{"compound": "(111)-oriented AlFe3 surface", "space_group": "Pm-3n", "method": "r2SCAN", "workfunction [eV]": 4.21}
{"compound": "MnGaAs2", "space_group": "I-42d", "system": "(103) surface", "method": "r2SCAN", "workfunction [eV]": 5.13}
{"compound": "Fe5Al4", "space_group": "I4/mmm", "system": "(411) surface", "method": "r2SCAN", "workfunction [eV]": 4.53}
{"compound": "(10-11)-oriented Mn7Nb4Zr2 surface", "space_group": "R-3m", "method": "r2SCAN", "workfunction [eV]": 3.96}
{"compound": "(100)-oriented Fe5Ti4Gd surface", "space_group": "P4/m", "method": "r2SCAN", "workfunction [eV]": 2.83}
{"compound": "(100)-oriented PbMgNa2 surface", "space_group": "Cmcm", "method": "r2SCAN", "workfunction [eV]": 2.90}
{"compound": "YPtSn", "space_group": "Pnma", "system": "(101) surface", "method": "r2SCAN", "workfunction [eV]": 3.36}
{"compound": "(10-10)-oriented CoMn3Sc2 surface", "space_group": "P63/mmc", "system": "no spin", "method": "PBEsol", "workfunction [eV]": 3.24}